crystal, space group, system, theory, result, observed
TiCu2Se2Te, "Imm2, #44", under biaxial strain of -1.5% in the (001) plane, PBEsol, strain energy E_s 1.792 meV atom⁻¹; ⟨σ_∥⟩ (tension positive) -0.757 GPa, -
FePd4Ni4, C2/m, -, r2SCAN, total magnetic moment per atom 0.88 μB per atom, -
MgZn3SeTe3, Amm2, -, PBEsol, calculated minimum direct band gap 0.611 eV, -
Cu3Ir, "C2/m, #12", "+2% biaxial strain parallel to (001), zero out-of-plane strain", N12, mean density of states in a window of roughly ±0.2 eV centred on E_F 0.708 states/eV per atom; mean Fermi speed 3.640 10⁵ m/s, -
InAl3As4, I4/mmm, -, r2SCAN, mean density of states in a window of roughly ±0.2 eV centred on E_F 0.444 states/eV per atom, -
Cu4Lu, "I4/m, #87", at the lattice parameters of LuAg4, r2SCAN+rVV10, mean density of states in a window of roughly ±0.2 eV centred on E_F 0.327 states/eV per atom, -
InNi2Ce, "Fm-3m, #225", at the lattice parameters of CeAu2In, optPBE-vdW, total magnetic moment per atom 0.00 μB per atom, -
VSi2, Pnma, -, MS0, E_f -0.13 eV atom⁻¹, "VSi2 (P6222): formation enthalpy -122 kJ/mol (298 K, Knudsen effusion mass spectrometry)"